Computed values

## HCO/Rh(211) with 1.7 EtCp nm⁻² preadsorbed, supercell area of 1.78 nm²
r2SCAN+rVV10//rev-vdW-DF2 results
remark: the same calculation in rev-vdW-DF2 missed its lab check on clean surfaces; the slab's lower magnetic state isn't used
formation energy relative to CH4(g), H2O(g) and H2(g): 1.08 eV

## HCO adsorbed on Ru(10-15) precovered with 1.8 acac per nm², 1.69 nm² cell, acac: acetylacetonate
rev-vdW-DF2 results
remark: this method missed its lab check on clean surfaces
formation energy relative to CH4(g), H2O(g) and H2(g): 0.55 eV